First-principles data

When an O vacancy with added NH near the interface of amorphous Al<sub>2</sub>O<sub>3</sub> on amorphous SiO<sub>2</sub> (at a depth of 0.6 Å in amorphous Al<sub>2</sub>O<sub>3</sub> from interface 1) is calculated with HISS (remark: one site in one model; the glass itself may hold the carrier; the same calculation in HSE06 missed its lab check), the trap energy E<sub>T</sub> − E<sub>V</sub> for the +2/+1 transition, with respect to the a-Al<sub>2</sub>O<sub>3</sub> valence band is 0.67 eV.